KZr16Ge16Sb8Te8 (space group Cmmm), (010) surface / r²SCAN+rVV10 / surface energy 0.17 J/m^2
Ta2Co3Si (space group P6_3/mmc), (11-21) slab / r²SCAN / surface energy 2.88 J/m^2
Ba3SrC6 (space group Cm), (111) surface / r²SCAN+rVV10 (remark: may be polar) / surface energy 0.86 J/m^2
SnGeTeSe (space group Pmc2_1), (1 1 0) slab / r²SCAN+rVV10 (remark: perhaps lowered by a distortion) / surface energy 0.36 J/m^2
NiAs-type PtSb (space group P63/mmc), (11-20) surface / r²SCAN / surface energy 0.69 J/m^2
eta-AuSn4 (space group Ccce), (111) surface / r²SCAN / surface energy 0.43 J/m^2
CsHf3ZrN5 (space group P6_3mc), (0001) slab / r²SCAN+rVV10 / surface energy 1.40 J/m^2
LiMg6Ni (space group I4/mmm), (1 0 1) slab, spin polarisation off / r²SCAN / surface energy 0.90 J/m^2
SrSnTe2 (space group Pmn2_1), (1 1 1) slab / r²SCAN / surface energy 0.26 J/m^2
Cs2CuPdCl5 (space group P4/mmm), (1 0 2) slab / r²SCAN (remark: perhaps lowered by a distortion) / surface energy 0.18 J/m^2
B2 nickel beryllide, (1 0 0) slab, spin polarisation off / r²SCAN / surface energy 2.80 J/m^2
Si5B11C5P11 (space group Pmm2), (1 0 0) slab / r²SCAN+rVV10 (remark: may be polar) / surface energy 2.71 J/m^2